{"compound": "AgLi3Se2", "space_group": "Cmme", "method": "PBE", "remark": "doubtful: it includes the strain energy of another functional's geometry", "heat of formation [eV atom⁻¹]": -0.7}
{"compound": "HfZr2GeO8", "space_group": "Cm", "method": "r2SCAN", "remark": "doubtful: it includes the strain energy of another functional's geometry", "heat of formation [eV atom⁻¹]": -3.2}